Computed values

Crystal, Symmetry, Method, Result
YSc(AsO4)2, No. 119, r2SCAN, n (E ⊥ c) 1.849; refractive index nc (E ∥ c) 1.987
orthorhombic antiperovskite Ca3SiO, No. 62, r2SCAN, u_rms(O) along a at 298 K 0.080 angstrom; rms vibrational amplitude of O in the b direction at 298 K 0.080 angstrom; u_rms of O along c at 298 K 0.080 angstrom